1. MgCu2O4 in C2/c, neutral vacant Mg site, 28-atom supercell: r2SCAN theoretical largest energy gap near the Fermi level 0.361 eV, theoretical E_LUMO − E_HOMO 0.000 eV
2. Co2AgCu2 in C2/m, (0 0 1)-oriented surface, slab thickness = 4.3 Å: MACE-MPA-0 (machine-learned potential) γ_surf 2.5 J/m^2
3. BiSbTe3, sheet: r2SCAN E_vac − E_CBM 4.4 eV
4. In2Al5GaAs8 in Imm2: PBEsol enthalpy of formation -0.3 eV atom⁻¹
5. GeSb2SeTe3 in R3m: rev-vdW-DF2 enthalpy of formation -0.1 eV atom⁻¹
6. Al2AsP in P-4m2: HSE06 theoretical energy band gap 1.9 eV
7. Cd3CoSe3S in Amm2: optB88-vdW (remark: doubtful: it includes the strain energy of another functional's geometry) formation energy referenced to the Amm2 phases of Cd3CoS4 and Cd3CoSe4 12.17 meV per atom
8. LaYSc2O6 in Cm, (010) surface, 5.1 Å film: LDA γ_surf 1.5 J/m^2
9. ordered InTe0.5Se0.5 in P1, As-on-Se substitution (site 3 of 4), 1 in every 8 substituted: PBE+D3(BJ) unit-cell parameter a 4.273 Å, unit cell dimension b 6.496 Å, c-axis lattice parameter 16.95 Å, mean distance between the dopant and its 3 nearest neighbours 2.728 Å, change in average atomic volume -2.503 %
10. LaB2C2 in C2/m, neutral B on the C site, 30-atom host supercell, chemical potentials taken from the elemental phases: PBE formation energy 0.9 eV
11. ordered Mg0.8Cd0.2O in Immm, (0 1 0)-oriented surface, slab thickness = 8.8 Å: PBE E_vac − E_VBM 5.0 eV
12. SnZnSe2 in R3m, sheet, 2 layers: PBE+D3 (remark: doubtful) E_vac − E_CBM 5.7 eV
13. ordered Cd0.5Hg0.5Se in P-4m2: PBE bulk modulus B 44 GPa
14. ordered GaTe0.75Se0.25, 2D form: HSE06@PBE theoretical energy band gap 2.0 eV
15. ordered Mg0.75Zn0.25O in R-3m, neutral Zn on the Mg site (site 2 of 2), 32-atom supercell: PBEsol average outward movement of the atoms coordinating the defect site 0.026 Å, greatest distance moved by any host atom 0.026 Å
16. BiAsFeAlO6 in R3: PBE maximum atom-resolved spin moment 3.986 μ_B